DFT results

Compound; Space group; System; Functional; Remark; Result
Al2SeS; P-6m2, hexagonal; Sb substituting for Se, -2.25% (0001) epitaxial strain, dopant fraction 1/8; PBE+D3; doubtful: the moment doesn't fit the electron count, so bands are partly filled on this k-mesh; calculated HOMO-LUMO energy gap ΔE_HL 0.000 eV
InAlN2; Pmn21; (100) surface, 9.9 Å film; DFT-LDA; doubtful: it includes the strain energy of another functional's geometry; surface formation energy 1.7 J/m^2
HfZrTi2Si8; Cm; -; SevenNet-0 (machine-learned potential); -; "shear modulus (VRH average) 45.62 GPa; E_VRH 122.6 GPa; ω_max(Γ) of the simulation cell 370.7 cm-1; mixing energy relative to HfTiSi4 and ZrTiSi4 in the Amm2 structure -0.331 meV per atom"
Zr-Sc-Ag compound ZrScAg6; P-6m2, hexagonal; -; GGA-PBEsol; -; volume per atom 18 Å^3/atom